Computed values

DFT-PBEsol run on (11-20)-oriented ilmenite CdSnO3 surface (No. 148), 8.2 Å thick finished: conduction band minimum below the vacuum level = 5.65 eV
DFT (LDA) run on monoclinic PdNb2O3S3 (No. 8), isolated sheet, number of layers: 2 (remark: doubtful) finished: E_vac − EF = 5.71 eV
DFT-PBEsol run on sphalerite-type CdTe, antimony-for-tellurium substitution (Sb_{Te}), substituted fraction x = 1/16 finished: length of lattice vector a = 6.485 Å, ⟨d⟩ from the doped site to its 4 NNs = 2.736 Å, per-atom volume change ΔV/V0 = -0.292 %
DFT-PBE run on (110)-oriented tetragonal InPb4Te5 surface (No. 139), 6.4 Å thick finished: near-Fermi-level density of states (DOS, window half-width ≈ 0.2 eV) = 0.211 states/eV per atom
revPBE run on TiBiFe2O6 (R3) (remark: not the ground state) finished: computed bandgap = 0.00 eV
WC run on monoclinic MgGeO3 (No. 12) (remark: doubtful: it includes the strain energy of another functional's geometry) finished: enthalpy of formation = -2.08 eV atom⁻¹ [experiment: MgGeO3 (phase not stated): formation enthalpy -1208.3 kJ/mol (298 K)]
Stillinger-Weber (force field) run on trigonal HgZn2Te3 (No. 156) finished: elastic stiffness c44 = 15.03 GPa
rev-vdW-DF2 run on Ba2N (R-3m), (11-20) surface, 9.9 Å film finished: E_vac − EF = 2.45 eV